Computed values

When Ta2NiAu (P4mm) is calculated with SevenNet-0 (machine-learned potential) (remark: doubtful: it relaxed to a cell whose proportions differ from the given one's by over 8%), the Voigt–Reuss–Hill shear modulus is 26.06 GPa, the Young's modulus E in the Hill approximation is 74.97 GPa, the c11 is 221.1 GPa, the c12 is 205.5 GPa, the c13 is 190.5 GPa and the c33 is 219.2 GPa. When Na2ZrF6 (P-31m) is calculated with vdW-DF3-opt2, the Voigt–Reuss–Hill shear modulus is 24.23 GPa, the Young's modulus E in the Hill approximation is 61.89 GPa, the c11 is 68.70 GPa, the c12 is 27.51 GPa, the c13 is 38.73 GPa and the c33 is 72.14 GPa. We ran MACE-MPA-0+D3(BJ) (machine-learned potential) on LaLuCu2O2Te2 (P4mm) and found that its Voigt–Reuss–Hill shear modulus is 21.25 GPa, its Young's modulus E in the Hill approximation is 57.53 GPa, its c11 is 135.8 GPa, its c12 is 35.79 GPa, its c13 is 44.73 GPa and its c33 is 80.54 GPa. We ran PET-OMat-S (machine-learned potential) on Ga2AlP2As (#44) and found that its Voigt–Reuss–Hill shear modulus is 45.22 GPa, its Young's modulus E in the Hill approximation is 112.2 GPa, its ν_VRH is 0.241, its Vickers hardness H_V from an empirical formula is 6.829 GPa, its aggregate compressional wave velocity V_P is 5.858 km s⁻¹ and its transverse elastic wave velocity in the polycrystal is 3.423 km s⁻¹. We ran BEEF-vdW on HgCd3S3Se (#160) and found that its Voigt–Reuss–Hill shear modulus is 14.53 GPa, its Young's modulus E in the Hill approximation is 39.44 GPa, its c11 is 70.37 GPa, its c12 is 36.23 GPa and its c13 is 31.77 GPa. When RbKS (F-43m) is calculated with PET-OMat-S (machine-learned potential), the Voigt–Reuss–Hill shear modulus is 7.43 GPa, the Young's modulus E in the Hill approximation is 19.43 GPa, the c11 is 30.68 GPa, the c12 is 9.99 GPa, the c44 is 5.93 GPa and the ν_VRH is 0.308. We ran PET-OMat-S (machine-learned potential) on Ca2Rh3Co (R-3m) and found that its Voigt–Reuss–Hill shear modulus is 44.10 GPa, its Young's modulus E in the Hill approximation is 116.3 GPa, its c11 is 180.9 GPa, its c12 is 72.33 GPa, its c13 is 69.53 GPa and its c33 is 175.8 GPa. We ran N12 on B4PBiSb2 (R3m) and found that its Voigt–Reuss–Hill shear modulus is 88.70 GPa, its Young's modulus E in the Hill approximation is 208.7 GPa, its c11 is 230.8 GPa, its c12 is 49.33 GPa and its c13 is 35.73 GPa. When CaEu2La3Zn3In3 (Imm2) is calculated with PET-OMat-S (machine-learned potential), the Voigt–Reuss–Hill shear modulus is 18.27 GPa, the Young's modulus E in the Hill approximation is 47.26 GPa, the maximum zone-centre vibrational frequency of the computational cell is 158.3 cm-1, the mixing energy relative to CaLaZnIn and EuLaZnIn in the F-43m structure is 3.690 meV atom⁻¹, the ν_VRH is 0.293 and the aggregate compressional wave velocity V_P is 3.165 km s⁻¹. When LaLuPS (R3m) is calculated with PET-OMAD-S (machine-learned potential), the Voigt–Reuss–Hill shear modulus is 32.03 GPa, the Young's modulus E in the Hill approximation is 84.85 GPa, the c11 is 119.2 GPa, the c12 is 51.62 GPa, the c13 is 69.99 GPa and the c33 is 103.8 GPa. When Ta2VCo2Ru (#12) is calculated with MACE-MPA-0 (machine-learned potential), the Voigt–Reuss–Hill shear modulus is 90.72 GPa, the Young's modulus E in the Hill approximation is 241.8 GPa, the ν_VRH is 0.333, the aggregate compressional wave velocity V_P is 5.385 km s⁻¹, the transverse elastic wave velocity in the polycrystal is 2.697 km s⁻¹ and the Debye temperature (elastic) is 373.5 K. We ran MACE-MPA-0 (machine-learned potential) on Zr4CoPd (#123) and found that its Voigt–Reuss–Hill shear modulus is 43.08 GPa, its Young's modulus E in the Hill approximation is 116.5 GPa, its c11 is 205.9 GPa, its c12 is 90.56 GPa, its c13 is 111.4 GPa and its c33 is 148.6 GPa. We ran PBEsol on BaSrCd4N4 (#12) (remark: doubtful: it relaxed to a cell whose proportions differ from the given one's by over 8%) and found that its Voigt–Reuss–Hill shear modulus is 51.62 GPa, its Young's modulus E in the Hill approximation is 131.3 GPa, its maximum zone-centre vibrational frequency of the computational cell is 451.5 cm-1, its mixing energy relative to SrCd2N2 and BaCd2N2 in the P-3m1 structure is 9.636 meV atom⁻¹, its ν_VRH is 0.272 and its aggregate compressional wave velocity V_P is 4.777 km s⁻¹. When Zr2PdNi3Al2 (#156) is calculated with EAM (force field), the Voigt–Reuss–Hill shear modulus is 19.55 GPa, the Young's modulus E in the Hill approximation is 55.49 GPa, the c11 is 132.0 GPa, the c12 is 115.4 GPa, the c13 is 88.13 GPa and the c33 is 188.6 GPa. When HfZrCo4 (#216) is calculated with MACE-MPA-0 (machine-learned potential), the Voigt–Reuss–Hill shear modulus is 47.38 GPa, the Young's modulus E in the Hill approximation is 130.4 GPa, the c11 is 229.0 GPa, the c12 is 147.8 GPa, the c44 is 52.55 GPa and the ν_VRH is 0.376. We ran PET-OMAD-S (machine-learned potential) on rhombohedral BaTiO3 (R3m) (at 15 GPa) and found that its Voigt–Reuss–Hill shear modulus is 138.2 GPa, its Young's modulus E in the Hill approximation is 346.9 GPa, its c11 is 422.6 GPa, its c12 is 144.3 GPa, its c13 is 140.5 GPa and its c33 is 426.7 GPa. As measured, BaTiO3 (P4mm) at ambient pressure has a Young's modulus of 110 GPa (298 K, poled ceramic). As measured, BaTiO3 (tetragonal, P4mm) at ambient pressure has a shear modulus of 67 GPa (polycrystal, 293 K, isotropic average from single-crystal data). When CaPb3F8 (#221) is calculated with r2SCAN, the Voigt–Reuss–Hill shear modulus is 28.54 GPa, the Young's modulus E in the Hill approximation is 76.58 GPa, the maximum zone-centre vibrational frequency of the computational cell is 352.0 cm-1, the mixing energy relative to CaF2 and PbF2 in the Fm-3m structure is 12.80 meV atom⁻¹, the ν_VRH is 0.341 and the aggregate compressional wave velocity V_P is 4.142 km s⁻¹. When Ba4SbTe2Br (I4/mmm) is calculated with SevenNet-l3i5 (machine-learned potential), the Voigt–Reuss–Hill shear modulus is 8.23 GPa, the Young's modulus E in the Hill approximation is 22.03 GPa, the c11 is 55.73 GPa, the c12 is 9.28 GPa, the c13 is 8.68 GPa and the c33 is 41.60 GPa. When Ba3GeO (#74) is calculated with PBEsol, the Voigt–Reuss–Hill shear modulus is 18.14 GPa, the Young's modulus E in the Hill approximation is 47.51 GPa, the ν_VRH is 0.309, the aggregate compressional wave velocity V_P is 3.428 km s⁻¹, the transverse elastic wave velocity in the polycrystal is 1.801 km s⁻¹ and the Debye temperature (elastic) is 193.6 K. We ran GFN1-xTB (tight binding) on TiPd7 (Fm-3m) and found that its Voigt–Reuss–Hill shear modulus is 39.43 GPa, its Young's modulus E in the Hill approximation is 108.6 GPa, its c11 is 177.5 GPa, its c12 is 132.1 GPa, its c44 is 57.00 GPa and its ν_VRH is 0.377. When InTiAl2Sb4 (#82) is calculated with PET-OMat-S (machine-learned potential), the Voigt–Reuss–Hill shear modulus is 15.64 GPa, the Young's modulus E in the Hill approximation is 42.16 GPa, the c11 is 60.57 GPa, the c12 is 41.06 GPa, the c13 is 37.93 GPa and the c33 is 60.17 GPa. When laurite (RuS2) is calculated with PBEsol, the Voigt–Reuss–Hill shear modulus is 132.5 GPa, the Young's modulus E in the Hill approximation is 324.8 GPa, the c11 is 448.6 GPa, the c12 is 71.68 GPa and the c44 is 104.3 GPa. When Au2AgSn (#119) is calculated with MACE-MPA-0 (machine-learned potential), the Voigt–Reuss–Hill shear modulus is 9.13 GPa, the Young's modulus E in the Hill approximation is 26.45 GPa, the c11 is 96.52 GPa, the c12 is 82.01 GPa, the c13 is 78.82 GPa and the c33 is 108.0 GPa. When Ba3SrCa4Sn4 (#6) is calculated with PET-MAD-S 1.6 (machine-learned potential), the Voigt–Reuss–Hill shear modulus is 17.63 GPa, the Young's modulus E in the Hill approximation is 44.25 GPa, the maximum zone-centre vibrational frequency of the computational cell is 177.4 cm-1, the mixing energy relative to BaCaSn and SrCaSn in the Pnma structure is 2.292 meV atom⁻¹, the ν_VRH is 0.255 and the aggregate compressional wave velocity V_P is 3.567 km s⁻¹. When CoNi5Al2 (#139) is calculated with PET-OMat-S (machine-learned potential), the Voigt–Reuss–Hill shear modulus is 77.56 GPa, the Young's modulus E in the Hill approximation is 203.4 GPa, the maximum zone-centre vibrational frequency of the computational cell is 350.3 cm-1, the mixing energy relative to Ni3Al and Co3Al in the Pm-3m structure is 13.72 meV atom⁻¹, the ν_VRH is 0.311 and the aggregate compressional wave velocity V_P is 6.146 km s⁻¹. When Na2YAsO4 (P2/m) is calculated with SevenNet-l3i5 (machine-learned potential), the Voigt–Reuss–Hill shear modulus is 42.34 GPa, the Young's modulus E in the Hill approximation is 108.5 GPa, the ν_VRH is 0.281, the aggregate compressional wave velocity V_P is 5.714 km s⁻¹, the transverse elastic wave velocity in the polycrystal is 3.155 km s⁻¹ and the Debye temperature (elastic) is 441.1 K. We ran PET-MAD-S 1.6 (machine-learned potential) on BaCaAu2P2 (#164) and found that its Voigt–Reuss–Hill shear modulus is 38.44 GPa, its Young's modulus E in the Hill approximation is 96.49 GPa, its c11 is 142.3 GPa, its c12 is 47.09 GPa, its c13 is 34.77 GPa and its c33 is 91.03 GPa. When CdHg4Se2STe2 (#8) is calculated with SevenNet-l3i5 (machine-learned potential), the Voigt–Reuss–Hill shear modulus is 12.38 GPa, the Young's modulus E in the Hill approximation is 33.60 GPa, the maximum zone-centre vibrational frequency of the computational cell is 218.4 cm-1, the mixing energy relative to CdHg4Se3Te2 and CdHg4S3Te2 in the Cm structure is 1.797 meV atom⁻¹, the ν_VRH is 0.357 and the aggregate compressional wave velocity V_P is 2.817 km s⁻¹. We ran MACE-MPA-0 (machine-learned potential) on YAuO2 (#166) and found that its Voigt–Reuss–Hill shear modulus is 33.92 GPa, its Young's modulus E in the Hill approximation is 92.85 GPa, its c11 is 175.5 GPa, its c12 is 79.05 GPa, its c13 is 83.17 GPa and its c33 is 226.4 GPa. When M'-LuTaO4 is calculated with r2SCAN, the Voigt–Reuss–Hill shear modulus is 75.95 GPa, the Young's modulus E in the Hill approximation is 194.7 GPa, the relative energy vs. the C2/c polymorph is -3.64 meV atom⁻¹, the ν_VRH is 0.282 and the aggregate compressional wave velocity V_P is 5.071 km s⁻¹. We ran PBEsol on La3Au3SbP2H3 (#146) and found that its Voigt–Reuss–Hill shear modulus is 48.78 GPa, its Young's modulus E in the Hill approximation is 123.8 GPa, its c11 is 186.9 GPa, its c12 is 70.43 GPa and its c13 is 54.36 GPa. We ran PBEsol on Ba2NF (R-3m) and found that its Voigt–Reuss–Hill shear modulus is 24.99 GPa, its Young's modulus E in the Hill approximation is 64.79 GPa, its c11 is 95.63 GPa, its c12 is 36.16 GPa and its c13 is 35.57 GPa.